## Ga2Al2N3P [Pm]
GGA-PBEsol results
mean distance from the P site to its 4 nearest neighbours: 2.241 Å